DFT results

Calculations on gaseous ScH(tBu)2 (name: bis(tert-butyl)hydridoscandium) with ωB97M-V//ωB97X-D3(BJ) yield a weight of C-centered 2p orbitals in the vertical-ionization hole orbital of 60 %, a weight of H-centered 1s orbitals in the vertical-ionization hole orbital of 20 %, a weight of Sc-centered 3d orbitals in the vertical-ionization hole orbital of 12 % and a hole-orbital RMS radius (vertical ionisation) of 1.9 Å.
Calculations on gaseous Cu(MeCp)2 (name: bis(methylcyclopentadienyl)copper) with ωB97M-V//ωB97X-D3(BJ) (remark: spin-contaminated) yield a weight of C-centered 2p orbitals in the vertical-ionization hole orbital of 77 %, a weight of Cu-centered 3d orbitals in the vertical-ionization hole orbital of 20 % and a hole-orbital RMS radius (vertical ionisation) of 2.2 Å.
With ωB97M-V//ωB97X-D3(BJ), we obtain for gaseous LaEt3 (name: triethyllanthanum) a weight of C-centered 2p orbitals in the vertical-ionization hole orbital of 66 %, a weight of La-centered 5d orbitals in the vertical-ionization hole orbital of 17 %, a weight of H-centered 1s orbitals in the vertical-ionization hole orbital of 8 % and a hole-orbital RMS radius (vertical ionisation) of 1.7 Å.